DFT results

At the GGA-PBEsol level, half-Heusler PdSnZr (remark: doubtful) shows a mean electronic dielectric constant ε$_{∞}$ of 19.91 and a mean long-wavelength refractive index of 4.462. At the GGA-PBEsol level, BaCd$_{10}$Sr (P6/mmm, hexagonal) shows a density ρ of 7.611 g/cc, an average distance from each atom to its closest neighbor of 3.008 angstrom, a unit-cell edge length a of 6.012 angstrom, a c-axis lattice parameter of 9.404 angstrom and an average first-shell bond length around the Cd site of 2.950 angstrom. According to GGA-PBE, Ge$_{5}$Si$_{7}$ (P3m1, trigonal) has a K$_{0}$ of 77 GPa. According to r²SCAN, F$_{6}$FeTlV (Imma, orthorhombic) has a largest single-site spin moment (m$_{max}$) of 3.760 μ_B. According to PBE0@PBE, Al$_{3}$BGa$_{2}$N$_{6}$ (Cm, monoclinic) has a calculated minimum direct band gap of 5.079 eV. At the BLYP level, AlInO$_{3}$ (Pm$\bar{3}$m, cubic) shows a calculated electronic band gap of 0.0 eV. At the PET-OMat-S+D3(BJ) (machine-learned potential) level, 1T-SnSe2 (P-3m1) (+2% biaxial strain in the (0001) plane, other dimensions held) (remark: without LO-TO splitting) shows a highest phonon wavenumber at q = 0 (without LO–TO splitting) of 234 cm⁻¹. According to GGA-PBEsol, As$_{3}$Ga$_{4}$Sb (P3m1, trigonal) has a unit-cell edge length a of 4.088 angstrom, a c-axis lattice parameter of 13.48 angstrom, a density ρ of 5.325 g/cc and an average distance from each atom to its closest neighbor of 2.488 angstrom. At the SCAN level, 2H-SiC (P63mc) (+2.25% shear strain between [1-100] and [0001]) shows a calculated electronic band gap of 2.6 eV. When unstrained SiC (2H, P63mc) is measured, the band gap is 3.2 eV. According to GGA-PBE, orthorhombic HfTaNbZrO$_{8}$ (Cmm2) has a calculated electronic band gap of 0.0 eV. At the GGA-PBE level, Pb$_{3}$SnTe$_{4}$ (P4/mmm, tetragonal) shows a V/N of 35 Å^3/atom. According to GGA-PBEsol, Cd$_{4}$SSe$_{2}$Te (P3m1, trigonal) ((0001) biaxial strain, ε = -2%) has a lowest Γ-point phonon frequency excluding acoustic modes (imaginary reported as negative) of 22.25 cm⁻¹. At the DFT-LDA level, BaPb$_{3}$ (R$\bar{3}$m, rhombohedral) (-1% uniaxial strain parallel to [0001]) shows a unit-cell edge length a of 7.209 angstrom, a c-axis lattice parameter of 24.94 angstrom, a density ρ of 10.11 g/cc, an average distance from each atom to its closest neighbor of 3.325 angstrom, a minimum first-shell distance around Ba of 3.535 angstrom and a maximum first-shell bond length around barium of 3.616 angstrom. Experiment gives unstrained BaPb3 (Mg3In type, R-3m) a density of 9.62 g/cm³ (single crystal, X-ray density, single-crystal X-ray diffraction). Experiment gives unstrained BaPb3 (hR9, R-3m) a = 7.287, c = 25.77 Å. According to PET-MAD-S 1.6 (machine-learned potential), AlGa$_{2}$P$_{2}$Sb (Imm2, orthorhombic) (with the lattice vectors of Ga$_{2}$AlAs$_{2}$Sb) (remark: without LO-TO splitting) has a highest phonon wavenumber at q = 0 (without LO–TO splitting) of 368 cm⁻¹. At the GGA-PBEsol level, silver fluoroborate (Cmcm, orthorhombic) shows an electron band mass of 0.63 m_e. According to WC, manganese monoselenide (R$\bar{3}$m, rhombohedral) ((0001) biaxial strain, ε = -1%) (remark: doubtful: it includes the strain energy of another functional's geometry) has a strain energy per atom of -3.150 meV/atom.